Calculated properties

GW (G₀W₀@PBE) run on CuAu-ordered GaAlN2 in P-4m2, No. 115 finished: theoretical bandgap energy = 4.09 eV
optB88-vdW run on BaSrTi2O6 in P4/mmm, No. 123, +0.5% axial strain in the [001] direction finished: theoretical bandgap energy = 1.77 eV; vs lab value: Ba0.5Sr0.5TiO3 (alloy, Pm-3m): optical gap 3.96 eV (film)
PBE+D3 run on Ge5Sn3 in P3m1, No. 156, (11-20)-plane biaxial strain: -1% finished: theoretical bandgap energy = 0.00 eV
SCAN run on TaVSe5 in P2/m finished: theoretical bandgap energy = 0.00 eV
HSEsol run on TiSn3S8 in R-3m, No. 166 finished: theoretical bandgap energy = 1.26 eV
HSE06@PBE run on Si11GeN16 in P1, No. 1 finished: theoretical bandgap energy = 5.94 eV
HSE06@PBE run on Cs3Ta2NbO9 in P-3m1, No. 164 finished: theoretical bandgap energy = 3.35 eV
PBEsol run on Ba2FeNbO6 in P4/mmm, No. 123, P4/mmm configuration, 67% heteroatomic pairs finished: theoretical bandgap energy = 0.00 eV
PBE+D3(BJ) run on PbSnP2 in R3m, No. 160 finished: theoretical bandgap energy = 0.46 eV
LDA run on Ge3Si2 in R3m finished: theoretical bandgap energy = 0.35 eV; vs lab value: Si0.4Ge0.6 (alloy, amorphous): optical gap 1.41 eV (film, hydrogenated alloy)
GW (G₀W₀@PBE) run on cubic GaP finished: theoretical bandgap energy = 2.09 eV; vs lab value: band gap 2.26 eV (approximate)
rSCAN run on InAlN2 in R-3m, No. 166 finished: theoretical bandgap energy = 2.16 eV; vs lab value: Al0.5In0.5N (alloy, wurtzite, P63mc): optical gap 2.56 eV (film, sputtered on sapphire, degenerate n-type 10^20-10^21 cm-3, Burstein-Moss shifted)